isolated Li⁰–Nb⁰ atom pair, lowest electronic state found by scalar-relativistic r2SCAN -> HOMO level at 1.4 Å separation -3.46 eV, HOMO level at 1.5 Å separation -3.23 eV, HOMO level at 1.6 Å separation -3.38 eV, HOMO level at 1.8 Å separation -3.05 eV, HOMO level at 2 Å separation -2.84 eV, HOMO level at 2.2 Å separation -2.68 eV
Al substituting for one Mo atom at a depth of 3.0 Å in Mo(100) by r2SCAN+rVV10 on rescaled rev-vdW-DF2 geometries (remark: the same calculation in rev-vdW-DF2 missed its lab check on pure metals) -> substitution energy E_sub (Al on the Mo site, elemental solid reference states) -0.70 eV, segregation energy E_seg with respect to the same type of site at a depth of 4.6 Å (negative if this site is favoured) -0.55 eV